Simulation summary

Crystal; Case; Method; Remark; Result
HF2⁻-mediated Si–N bond breaking in the SiF3-NHSiH3 cluster model of silicon nitride in water; 1 further explicit water, etchant at 1 mol/L, associative path; ωB97M-V/C-PCM//B3LYP-D4; "this method missed its lab check; with so few waters the barrier may be far off; ωB97M-V's Si-N barriers are far below those from measured etch rates"; "Gibbs free energy barrier at 25 °C (largest rise from the reactants or any preceding minimum) 36.7 kJ/mol; lg(k/s⁻¹) per bond from Eyring theory at 25 °C and c(etchant) = 1 mol/L 6.4"
In-Zn-O in the amorphous phase (In:Zn at. ratio 1:2); "O atom (bonded to 1 In and 3 Zn; 3.60 Å from the defect) at an O vacancy with one H 4.2 Å away (charge -1; as H on metal; the missing O was bonded to 2 In and 2 Zn; the metals nearest to the vacant site are In at 1.6 Å, Zn at 2.0 Å, Zn at 2.5 Å, In at 3.1 Å and Zn at 3.3 Å)"; r²SCAN; "such values missed their lab check; a learned potential made the glass; it may ionize in a larger cell; metals trap two of the electrons, and in HSE06 such forms are almost never as stable as charge +1; the sign means little, as η is near 1"; "oxygen-17 quadrupolar coupling C_Q 2.58 MHz; electric-field-gradient (EFG) asymmetry η 0.97"
interstitially incorporated Co in amorphous Ga2O3; Fermi level at mid-gap; r2SCAN+rVV10 on r2SCAN geometries; "not checked against measurements; a learned potential made the glass"; thermodynamically stable charge state 2 e
fluorinated anatase TiO2(001) slab, terminal F density 4.7 nm⁻²; etch step HBr(g) → Br (on 1 Ti) + H (on 1 O), with the surface's Ti-F formed (HBr splitting its H-Br bond, starting over Ti and O), 1.28 nm² cell; RPBE//r2SCAN+rVV10; "not checked against measurements; a higher saddle may lie on the way; the saddle covers only a later part of the step"; "barrier height measured from the adsorbed state 0.53 eV; energy of the TS referenced to the separated reactants 0.62 eV; overall activation barrier (maximum energy increase from any state to a subsequent one) 0.62 eV"
O vacancy in the near-interface region of SiO2 on strained Si0.75Ge0.25(001) (matched to Si); 5.7 Å into the amorphous SiO2 from interface 1, total charge 0, reaction: Si-Si + NH3 → Si-NH2 + H-Si; r²SCAN; "one path at one site in one model; an end point may not be fully relaxed; may include a change elsewhere in the stack; not checked against measurements"; "barrier for the forward reaction 1.19 eV; ETS − EFS 2.26 eV; ΔE_rxn -1.06 eV"
attack of HF(aq) that breaks the Si–N bond of SiF3-NHSiH3 (a cluster representing silicon nitride); no further explicit waters, etchant at 1 mol/L, associative path; ωB97M-V/C-PCM//B3LYP-D4; "this method missed its lab check; the change with temperature is unreliable; ωB97M-V's Si-N barriers are far below those from measured etch rates"; lg(k/s⁻¹) per bond from Eyring theory at 80 °C and c(etchant) = 1 mol/L -0.8
reaction Ta((CH3)3CN)(N(CH3)2)2(NH2)* → Ta((CH3)3CN)(HN(CH3)2)(N(CH3)2)(NH)* on N-terminated ε-TaN(10-11); -; harmonic transition-state theory on r2SCAN+rVV10//rev-vdW-DF2; "the same calculation in rev-vdW-DF2 missed its lab check on barriers; the barrier may be far too high, as the path may not begin at the reactant's lowest pose"; "log10(kf/s⁻¹) at 200 °C 0.9; log10(kf/s⁻¹) at 300 °C 3.0; log10(kf/s⁻¹) at 400 °C 4.5"
diamond(001)-(2×1):H; reaction SiH3(g) + H* → SiH4(g) (abstraction by a radical) at a surface C atom, 1.01 nm² cell; rev-vdW-DF2//r2SCAN+rVV10; r2SCAN+rVV10 missed its lab check on barriers; "ΔE‡ (from the adsorbed state) 0.69 eV; apparent barrier referenced to separated reactants 0.52 eV; Eb,rev referenced to the adsorbed products 0.10 eV; Ea,overall incl. desorption (largest energy increase from any state to a later one) 0.81 eV"